Computed values

Q: What does r2SCAN+rVV10 give for CdSnBi2 (No. 225)?
A: The D(E_F) is 0.47 per eV per atom.

Task: estimate the r2SCAN+rVV10 result for Y6Bi3SbSe2 (C2/m).
Answer: EFG V_zz (Sb) -3.12 ×10²¹ V/m², asymmetry parameter of the electric field gradient at Sb 0.16, magnitude of C_Q(Sb) 41.0 MHz, highest pure quadrupole resonance frequency of antimony 12.2 MHz, EFG V_zz (Se) -2.13 ×10²¹ V/m² and asymmetry parameter of the electric field gradient at Se 0.11

Q: What does r2SCAN+rVV10 give for C15H15Br2Cu2N3O3 (No. 2)?
A: The bulk-to-shear modulus ratio is 2.00, the longitudinal wave velocity is 3.38 km/s, the shear wave velocity is 1.85 km/s, the average acoustic velocity is 2.07 km/s, the T_D is 284 K and the minimum phonon thermal conductivity is 0.84 W/m-K.

Task: estimate the r2SCAN meta-GGA result for Mn3Ru4Al (No. 47).
Answer: resistivity–mean free path product along the worst axis 17.9 ×10⁻¹⁶ Ω m² and transport spin polarization 25 %

Q: What does r2SCAN meta-GGA give for ErTmW2N6 (No. 15)?
A: The effective mass of holes at 9° to the c-axis is 0.53 m₀, the valence-band hole effective mass at an angle of 9° to the reciprocal axis a* is 1.9 m₀ and the b-axis hole effective mass is 2.7 m₀.

Q: What does r2SCAN meta-GGA give for Ti4C3Sb (No. 194)?
A: The average QTAIM charge of Ti is 1.65 e, the average QTAIM charge of C is -1.91 e and the average QTAIM charge of Sb is -0.88 e.

Q: What does r2SCAN meta-GGA give for V4AlC2As (No. 187)?
A: The heat of formation is -0.6 eV per atom.

Q: What does r2SCAN meta-GGA give for ErRh3Si2 (No. 191)?
A: The average QTAIM atomic volume of Er is 15.6 Å3, the average QTAIM atomic volume of Rh is 18.5 Å3 and the average QTAIM atomic volume of Si is 11.5 Å3.

Task: estimate the HSE06 hybrid DFT result for SrNpBr6 (No. 148).
Answer: calculated VBM–CBM gap 2.9 eV

Q: What does r2SCAN+rVV10 give for C32H30Cl4N4O4 (No. 2)?
A: The 2p orbital population per N atom (occupied states) is 3.2, the barycentre of the filled part of the N 2p band referenced to the valence band edge E_v is -4.57 eV, the 3p orbital population per Cl atom (occupied states) is 5.1 and the barycentre of the filled part of the Cl 3p band referenced to the valence band edge E_v is -3.21 eV.

Q: What does r2SCAN meta-GGA give for Ba3LaZn4 (No. 123)?
A: The absorption cross section per particle volume (C_abs/V) for a small sphere immersed in water, 400 to 700 nm is 31 μm²/μm³ and the absorption cross section per particle volume (C_abs/V) for a small sphere immersed in water, 700 to 1350 nm is 7.3 μm²/μm³.

Task: estimate the r2SCAN meta-GGA result for Ni8Si2P (No. 71).
Answer: distance between the nearest nickel and silicon atoms 2.28 angstrom and distance between the nearest nickel and phosphorus atoms 2.30 angstrom

Q: What does r2SCAN meta-GGA give for Cu5AuGe (No. 65)?
A: The heat of formation is 0.1 eV per atom.

Q: What does r2SCAN+rVV10 give for Tl2Np2TiSe6 (No. 12)?
A: The mean atomic volume is 29 Å3/atom.

Task: estimate the HSE06 hybrid DFT result for Na5AmO6 (C2/m).
Answer: calculated lowest direct bandgap 3.76 eV, calculated band gap including spin-orbit coupling 3.16 eV and calculated E_g^dir (with SOC) 3.21 eV

Q: What does r2SCAN meta-GGA give for Zr2BSe (No. 166)?
A: The incompressibility is 134 GPa.

Q: What does r2SCAN meta-GGA give for Pd3Bi (No. 194)?
A: The Pd 4d projected DOS at the Fermi level (states/eV per Pd atom) is 0.53, the Bi 6s projected DOS at the Fermi level (states/eV per Bi atom) is 0.17 and the Bi 6p projected DOS at the Fermi level (states/eV per Bi atom) is 0.64.

Q: What does r2SCAN meta-GGA give for TbNi2Sb2 (P4/nmm)?
A: The average QTAIM atomic volume of Tb is 18.1 Å3, the average QTAIM atomic volume of Ni is 15.1 Å3 and the average QTAIM atomic volume of Sb is 23.7 Å3.

Task: estimate the r2SCAN meta-GGA result for Zr3Pd2Al4 (No. 12).
Answer: unscreened free-electron (Drude) plasma energy 2.94 eV, minimum unscreened ħω_p over polarizations 2.51 eV, lowest plasmon energy 15.58 eV, percentage of solar radiation absorbed by an opaque slab 46 %, visible light transmittance of a 10 nm film 27 % and width of the photon-energy range with hyperbolic dispersion 0.00 eV

Q: What does r2SCAN+rVV10 give for Tl2SmDyS4 (No. 10)?
A: The average QTAIM charge of Tl is 0.61 e, the average QTAIM charge of Sm is 1.93 e, the average QTAIM charge of Dy is 1.95 e and the average QTAIM charge of S is -1.28 e.

Q: What does r2SCAN meta-GGA give for Ru2MoGe (No. 123)?
A: The average QTAIM charge of Ru is -0.53 e, the average QTAIM charge of Mo is 0.67 e and the average QTAIM charge of Ge is 0.38 e.

Task: estimate the r2SCAN meta-GGA result for YIrPdSi2 (No. 119).
Answer: mean atomic volume 17 Å3/atom

Q: What does r2SCAN meta-GGA give for CaMn4Al8 (No. 139)?
A: The maximum integrated spin magnetization within an atomic sphere is 3.09 μ_B and the energy of the most stable non-altermagnetic spin configuration with respect to the most stable altermagnetic one is -53 meV per magnetic atom.

Task: estimate the r2SCAN meta-GGA result for LaPd6In (P4/mmm).
Answer: La 5d projected DOS at the Fermi level (states/eV per La atom) 0.29, La 4f projected DOS at the Fermi level (states/eV per La atom) 0.022, Pd 4d projected DOS at the Fermi level (states/eV per Pd atom) 0.31, In 5s projected DOS at the Fermi level (states/eV per In atom) 0.11 and In 5p projected DOS at the Fermi level (states/eV per In atom) 0.097

Q: What does r2SCAN+rVV10 give for Tl2AgCuSe4 (I-4)?
A: The reflectivity for light of wavelength 450 nm is 25 %, the reflectivity for light of wavelength 550 nm is 29 %, the reflectivity for light of wavelength 633 nm is 33 % and the reflectivity for light of wavelength 650 nm is 34 %.

Task: estimate the r2SCAN+rVV10 result for TaSe3 (P21/m).
Answer: absorption cross section per particle volume (C_abs/V) for a small sphere immersed in water, 400 to 700 nm 12 μm²/μm³ and absorption cross section per particle volume (C_abs/V) for a small sphere immersed in water, 700 to 1350 nm 5.4 μm²/μm³

Task: estimate the r2SCAN+U result for ZnMnF4 (C2/c).
Answer: average QTAIM charge of Zn 1.52 e, average QTAIM charge of Mn 1.68 e and average QTAIM charge of F -0.80 e

Task: estimate the r2SCAN meta-GGA result for Lu2Au2In (P4/mbm).
Answer: heat of formation -0.9 eV per atom

Q: What does r2SCAN meta-GGA give for NiPdAu2 (No. 123)?
A: The heat of formation is 0.0 eV per atom.

Q: What does r2SCAN meta-GGA give for ScPd5Si (No. 123)?
A: The modulus of elasticity in shear is 69.6 GPa, the tensile modulus is 184 GPa, the Poisson ratio (ν) is 0.32, the density is 9.29 g cm⁻³, the bulk modulus B is 170 GPa and the universal anisotropy index A^U is 0.38.

Task: estimate the r2SCAN meta-GGA result for HfPd12Au6 (No. 148).
Answer: mean atomic volume 16 Å3/atom

Task: estimate the r2SCAN meta-GGA result for Nb2CrRh (No. 123) (remark: metallic, and in good metals electrons carry most of the heat).
Answer: bulk-to-shear modulus ratio 3.61, longitudinal wave velocity 5.77 km/s, shear wave velocity 2.59 km/s, average acoustic velocity 2.93 km/s, T_D 351 K and minimum phonon thermal conductivity 0.99 W/m-K